Simulation summary

1. La3Rh9SiB5 (P-6m2), spin-orbit: if heavy: linear response in r2SCAN electron-phonon coupling λ 0.48